Simulation summary

At the GAM level, ZnReF6 in R-3 shows an electron effective mass m* of 3.29 mₑ.

At the BEEF-vdW level, BaAl2Po4 in I422 shows an electron effective mass m* of 0.28 mₑ.

At the r²SCAN level, Na3LiC2O6 in P-6m2, no. 187 shows an electron effective mass m* of 0.67 mₑ.

According to GGA-PBEsol, Cu2ZnSiSSe3 in Cm has an electron effective mass m* of 0.11 mₑ.

At the r2SCAN+D3(BJ) level, Ga3InSe2S2 in Cm shows an electron effective mass m* of 0.16 mₑ.

At the r2SCAN+D3(BJ) level, Ca2CdI6 in C2/m (remark: doubtful) shows an electron effective mass m* of 0.41 mₑ.

According to r²SCAN, Zn3Cd3B2P2O14 in P1, no. 1 has an electron effective mass m* of 0.43 mₑ.

According to rSCAN, BiSbGa2O6 in Cm, no. 8 has an electron effective mass m* of 0.44 mₑ.

According to GLLB-SC, MgGePAs in I2_12_12_1, no. 24 has an electron effective mass m* of 0.42 mₑ.

According to mBJ, Mg3ZnC4N8 in R-3m has an electron effective mass m* of 0.72 mₑ.

According to rVV10, a two-dimensional structure of ZrSe2 in R-3m, no. 166 (3 monolayers) (remark: doubtful) has an electron effective mass m* of 0.36 mₑ.

At the r2SCAN+D3(BJ)-ATM level, a two-dimensional structure of USeO5 in P2_1/m, no. 11 (2 monolayers) (remark: doubtful) shows an electron effective mass m* of 8.88 mₑ.

At the AK13 level, Mg2AgAuIn2Te6 in P1, no. 1 shows an electron effective mass m* of 0.21 mₑ.

At the GGA-PBEsol level, Be2SeTe in I-42d, no. 122 (remark: doubtful) shows an electron effective mass m* of 0.34 mₑ.

At the GGA-PBEsol level, B2NP in Pmc2_1, no. 26 shows an electron effective mass m* of 0.37 mₑ.

According to r2SCAN+D3(BJ), Mo5Se8Te2 in Cm, no. 8 (remark: doubtful) has an electron effective mass m* of 0.63 mₑ.

According to AM05, GeGaF5 in C2/c, no. 15 has an electron effective mass m* of 0.92 mₑ.

At the HSE06 level, SrBe2PAs in I4mm, no. 107 shows an electron effective mass m* of 0.36 mₑ.

According to mBJ, CuAgB2S4 in I-4, no. 82 has an electron effective mass m* of 0.52 mₑ.

At the r2SCAN+D3(BJ) level, ZrSn3S8 in Cm shows an electron effective mass m* of 0.51 mₑ.

At the r²SCAN level, Cd4HgSeTe4 in P1 shows an electron effective mass m* of 0.07 mₑ.

According to HLE17, Ba2SrS3 in P-3m1, no. 164 has an electron effective mass m* of 0.53 mₑ.

At the mTASK level, AgBS2 in P2_1, no. 4 shows an electron effective mass m* of 2.15 mₑ.

According to GGA-PBEsol, BSi2P in I-42d, no. 122 (remark: doubtful: the gap is so narrow that the bands may be inverted) has an electron effective mass m* of 0.29 mₑ.